Simulation summary

[DFT (r2SCAN)] Si (Fd-3m), Mg_i at the core of the undissociated 60° dislocation, Burgers vector 1/2⟨110⟩, line along ⟨110⟩, glide plane (111), core structure: glide set, with a 5/7 ring and its core atoms paired along the line, one defect per 15.4 Å of line (remark: this method missed its lab check): binding energy to the dislocation (positive if they attract, Fermi level 0.21 eV above the valence band) = 1.15 eV, binding energy to the dislocation (positive if they attract, Fermi level 0.34 eV above the valence band) = 1.31 eV
[HSE06 on r²SCAN geometries] CSi (P63mc), Si-site Mo at the Si-core 90° partial (Shockley type, basal plane), 4H polytype, Burgers vector 1/3⟨1-100⟩, line along ⟨11-20⟩, glide plane (0001), core structure: glide set, with the single-period reconstruction, one defect per 12.3 Å of line (remark: the same calculation in r2SCAN missed its lab check in Si): binding energy to the dislocation (positive if they attract, charge 0) = 1.06 eV, binding energy to the dislocation (positive if they attract, charge +1) = 1.24 eV
[DFT (r2SCAN)] GaAs (gallium arsenide) (F-43m), interstitial O at the As-core 90° Lomer dislocation, Burgers vector 1/2⟨110⟩, line along ⟨110⟩, glide plane (001), core structure: 5/7 ring, one defect per 16.0 Å of line (remark: this method missed its lab check in Si; may be much too strong, as the cell's other dislocations add to the shear; includes the potential of a charged line, which depends on the cell; the crystal between the cell's cores is strongly sheared): binding energy to the dislocation (positive if they attract, charge -2) = 2.76 eV
[HSE06 on r²SCAN geometries] InP (indium phosphide) (F-43m), Si_In at the In core of the Lomer edge dislocation, Burgers vector 1/2⟨110⟩, line along ⟨110⟩, glide plane (001), core structure: 5/7 ring, one defect per 16.7 Å of line (remark: the same calculation in r2SCAN missed its lab check in Si; includes the potential of a charged line, which depends on the cell; the crystal between the cell's cores is strongly sheared): binding energy to the dislocation (positive if they attract, charge +1) = 1.50 eV